formula, space group, functional, E_form [eV/atom], experiment
Mo2Cs3O7Br, "P6_3/mmc, no. 194", r2SCAN, -2.23, -
Heusler InCu2La, -, r2SCAN, -0.29, -
Mg5As3O12F, "P6_3/m, no. 176", r2SCAN, -2.29, -
beryllium hafnium telluride BeHfTe, "P4/nmm, no. 129", r2SCAN, -0.06, -
bismuthinite (bismuth sulphide), "Pnma, no. 62", optB88-vdW, -0.43, formation enthalpy -34.2 kcal/mol (298 K)
technetium cobalt silicide TcCoSi4, "I4/mcm, no. 140", r2SCAN, -0.14, -
Bi2O2S, I4/mmm, r2SCAN, -1.04, -
lutetium silicide Lu5Si3, "P6_3/mcm, no. 193", r2SCAN, -0.76, -
sodium aluminum telluride NaAlTe2, "I4/mcm, no. 140", r2SCAN, -0.83, -
samarium platinum telluride Sm5Pt2Te2, "Cmce, no. 64", r2SCAN, -1.35, -
G-phase Al12Mn, -, r2SCAN, -0.07, -
barium osmium silicide BaOsSi, "P4/nmm, no. 129", PBEsol, -0.38, -